Calculated properties

Q: What does r²SCAN+rVV10 give for tetragonal Ga2AsP(112) [zincblende (110)] covered by cubic YIr2(110)?
A: The shortest film–substrate distance is 2.27 Å and the dipole potential step across the interface is -0.218 eV.

Task: estimate the r²SCAN+rVV10 result for a platinum(111) contact to 1L-ZrS3.
Answer: W_ad (unrelaxed) 1.07 J m⁻², equilibrium interlayer distance d_eq 2.42 Å, work function Φ of the contact 5.85 eV and sheet-induced vacuum level shift -1.01 eV

Q: What does r²SCAN+rVV10 give for copper(001) on top of zirconia(111) (baddeleyite structure) (remark: this method failed a lab check: a work of adhesion's change between two substrates)?
A: The interface separation energy is 1.09 J m⁻², the metal–substrate work of adhesion W_a (not exceeding 2σ_metal) is 1.09 J m⁻² and the wetting angle θ is 117 deg.
Measurements on Cu on ZrO2 find a work of adhesion of 0.65 J/m² (liquid metal).

Task: estimate the r²SCAN+rVV10 with HSE06 band edges result for rhombohedral molybdenum disulfide (0001) on hexagonal YCuO2(11-20).
Answer: ΔE_v (MoS2 relative to YCuO2) -0.202 eV and ΔE_c (MoS2 relative to YCuO2) -2.72 eV

Q: What does r²SCAN+rVV10 give for an arsenic(0001) contact to 1L-GaS?
A: The W_ad (unrelaxed) is 0.206 J m⁻², the equilibrium interlayer distance d_eq is 3.66 Å, the work function Φ of the contact is 4.32 eV and the sheet-induced vacuum level shift is -0.0742 eV.

Task: estimate the r²SCAN+rVV10 result for orthorhombic barium metasilicate (001) covered by cubic calcium(111) (remark: this method failed a lab check: work of separation).
Answer: work of separation per unit area 0.656 J m⁻²

Q: What does r²SCAN+rVV10 with HSE06 band edges give for cubic rubidium chloride (110) covered by cubic lanthanum dihydride (110) (remark: this method failed a lab check: a barrier's change between two metals on one substrate)?
A: The E_c − E_F at the interface is 0.596 eV and the E_F − E_v at the interface is 5.70 eV.

Q: What does r²SCAN+rVV10 give for Pm-3m FeRh(110) on Fm-3m Cu(110), fit 4?
A: The work of separation per unit area is 3.33 J m⁻², the shortest film–substrate distance is 2.38 Å and the ΔΦ (FeRh relative to Cu) is 0.430 eV.

Task: estimate the r²SCAN+rVV10 result for tetragonal strontium disulfide (001) covered by cubic YZn(111).
Answer: shortest film–substrate distance 2.42 Å and dipole potential step across the interface -1.32 eV

Q: What does r²SCAN+rVV10 with HSE06 band edges give for chalcopyrite magnesium germanium arsenide (100) covered by rhombohedral Ti5Al2C3(0001) (remark: this method failed a lab check: a barrier's change between two metals on one substrate)?
A: The E_c − E_F at the interface is 0.792 eV and the E_F − E_v at the interface is 0.721 eV.

Q: What does r²SCAN+rVV10 give for C2/m TaTe2(20-1) on P63/mmc Ru(10-11), fit 3?
A: The work of separation per unit area is 1.95 J m⁻², the shortest film–substrate distance is 2.60 Å and the ΔΦ (TaTe2 relative to Ru) is -0.0617 eV.

Task: estimate the r²SCAN with HSE06 band edges result for platinum/SiGe(001) (remark: this method failed a lab check: a barrier's change between two nitrides or other such compounds on Si or Ge).
Answer: E_c − E_F at the interface 0.934 eV and E_F − E_v at the interface 0.100 eV